First-principles data

Formula  Symmetry  Case  Method  Remark  Electronic density of states near the Fermi level (within about 0.4 eV) [states/eV per atom]
tetragonal Se₄V₅  I4/m, tetragonal  antimony substitutional on vanadium (12-fold site), sublattice concentration 1/15  HSE06 hybrid DFT  -  0.225
tetragonal Ga₄PdSc₅  P4/mmm, tetragonal  neutral scandium on the palladium site, 40-atom supercell  r2SCAN+D3(BJ)-ATM  -  0.610
monoclinic Au₄Mg₂Sn  C2/m, monoclinic  neutral magnesium on the tin site, 42-atom supercell  HSE06 hybrid DFT  -  0.260
trigonal Y₂Zn₃Zr  P3̄m1, trigonal  -  r2SCAN+SOC  -  0.851
trigonal MoNbTe₈W₂  P3m1, trigonal  -  vdW-DF-cx  -  0.307
Ti6CoS2  P31m  neutral Ti vacancy (12-fold site), 27-atom cell  r2SCAN meta-GGA  -  0.762
hexagonal SiSn₃Zr₅  P6₃/mcm, hexagonal  antimony substitutional on tin, sublattice concentration 1/12  r2SCAN meta-GGA  -  0.524
BaTeSe2  P4mm  -  DFT (PBEsol)  -  0.249
Ti2NbRh3  P4/mmm  neutral Rh vacancy (14-fold site), 24-atom cell  r2SCAN+SOC  -  0.759
tetragonal Al₂CuHf  P4/mmm, tetragonal  titanium substitutional on hafnium, sublattice concentration 1/8  r2SCAN meta-GGA  -  0.361
rhombohedral Sc₂Zn₂Zr₃  R3m, rhombohedral  gold substitutional on zinc (next to 4 Sc, 3 Zn and 4 Zr), sublattice concentration 1/8  r2SCAN meta-GGA  doubtful: the average over energy may be far from the value at the Fermi level itself, and can even change the other way  0.668
Sc4RhNi2  R-3m  neutral Sc vacancy (11-fold site), 28-atom cell  OFR2  -  0.656
hcp Ag  P63/mmc  Nb substituting for Ag, 6.25% Nb  HSE06 hybrid DFT  -  0.307
Sc2GeTe  R-3m  Sb substituting for Te, 1 in 7  r2SCAN meta-GGA  -  0.234
monoclinic tungsten diarsenide  C2/m, monoclinic  neutral tungsten on the arsenic site (8-fold site), 36-atom supercell  r2SCAN+rVV10  -  0.433
Ti2Rh6B  Fm-3m  neutral O interstitial, 36-atom cell  optPBE-vdW  -  0.598